Simulation summary

Formula, Space group, Case, Method, Result
Mn3Ni20P6, Fm-3m, -, DFT-PBE, largest on-site spin moment 3.980 Bohr magnetons
EuOs4Sb12, Im-3, +1% uniaxial strain along [111], DFT-PBE, largest on-site spin moment 6.806 Bohr magnetons; ΔE vs. the undeformed cell 0.778 meV atom⁻¹; uniaxial normal stress (compression negative) 1.016 GPa
Y4CoPt6Ga6, Im-3m, -, DFT-PBE, largest on-site spin moment 0.040 Bohr magnetons
AgCrP2Se6, C2, -, DFT (LDA), largest on-site spin moment 2.806 Bohr magnetons